Simulation summary

Task: estimate the r²SCAN result for Ca2Pt3ZnGa4 (#115).
Answer: electrons per atom (filled shells, Ga 4p) 2.5 and band centre from the Fermi level (filled shells, Ga 4p) -3.32 eV

Task: estimate the r²SCAN result for AgMnOTe (#129).
Answer: electrons per atom (filled shells, Ag 4d) 9.8, band centre from the Fermi level (filled shells, Ag 4d) -4.30 eV, electrons per atom (filled shells, Mn 3d) 5.1, band centre from the Fermi level (filled shells, Mn 3d) -3.41 eV, electrons per atom (filled shells, O 2p) 5.2 and band centre from the Fermi level (filled shells, O 2p) -5.12 eV

Q: What does r²SCAN give for HgVAsO6 (#149)?
A: The electrons per atom (filled shells, As 4p) is 1.1, the band centre from the valence band top (filled shells, As 4p) is -5.84 eV, the electrons per atom (filled shells, O 2p) is 4.9 and the band centre from the valence band top (filled shells, O 2p) is -3.10 eV.

Q: What does r²SCAN give for Ta3WMo2 (#123)?
A: The electrons per atom (filled shells, Ta 5d) is 3.9, the band centre from the Fermi level (filled shells, Ta 5d) is -2.05 eV, the electrons per atom (filled shells, W 5d) is 5.0, the band centre from the Fermi level (filled shells, W 5d) is -2.05 eV, the electrons per atom (filled shells, Mo 4d) is 5.3 and the band centre from the Fermi level (filled shells, Mo 4d) is -1.93 eV.